Calculated properties

Within derived from Berry phases for the Born charges (r2SCAN), Mo<sub>3</sub>InMn<sub>2</sub>Se<sub>8</sub> in R-3m, #166 is found to have a mean Born effective charge Z* of indium of 3.45 e.